Simulation summary

compound; symmetry; case; method; remark; result
PdSiS3; C2/m; -; HSE12s; -; "computed largest Eg near the Fermi energy 2.527 eV; computed HOMO-LUMO gap 2.527 eV"
ZrTa4C5; I4/mmm; (110) surface plane, slab thickness = 9.0 Å; optB88-vdW; doubtful: it includes the strain energy of another functional's geometry; E_surf 1.76 J/m²
Li2RhGa; F-43m; neutral vacancy on the Rh sublattice, supercell size: 32 atoms, reference: pure elements; vdW-DF; doubtful: it includes the strain energy of another functional's geometry; formation energy 1.39 eV
SrSnS2; Pmc21; O substitutional on S (next to 4 Sn and 2 Sr), substituted fraction x = 1/16; HSE06 hybrid DFT; -; "computed largest Eg near the Fermi energy 0.349 eV; computed HOMO-LUMO gap 0.349 eV"
SrYIr4; F-43m; Ba substituting for Sr, 1 in 4; HSE06 hybrid DFT; -; near-Fermi-level density of states (DOS, window half-width ≈ 0.4 eV) 0.575 states/eV per atom
MgIr2Sn2; P-3m1; -; PET-OMat-S (machine-learned potential); -; volume 19.3 A^3/atom
ZnInNO; Pca21; neutral vacancy on the O sublattice, supercell size: 32 atoms, reference: pure elements; r2SCAN+D3(BJ); -; formation energy 4.24 eV
RhSbO4; P21/c; Ti substitutional on Sb, x_Ti = 25%; HSE06 hybrid DFT; doubtful: the run may have ended in a false, metastable or unconverged electronic or spin state; computed HOMO-LUMO gap 0.000 eV
WGeAs; C2/m; (110) surface, 12.1 Å film; r2SCAN meta-GGA; -; E_vac − EF 4.95 eV
K3CuC4N4; R3c; Si substitutional on C (2-fold site), substituted fraction x = 1/8; GW (G0W0@r2SCAN); -; "computed largest Eg near the Fermi energy 5.590 eV; computed HOMO-LUMO gap 5.590 eV"
IrAgCu2Al4; P3m1; neutral Al on the Ir site, calculated in a cell of 32 atoms; DFT (PBEsol); -; near-Fermi-level density of states (DOS, window half-width ≈ 0.4 eV) 0.259 states/eV per atom
MgZrCu4; F-43m; neutral vacancy on the Mg sublattice, calculated in a cell of 24 atoms; r2SCAN meta-GGA; -; "average outward movement of the atoms coordinating the defect site -0.041 Å; largest displacement of a host atom 0.308 Å"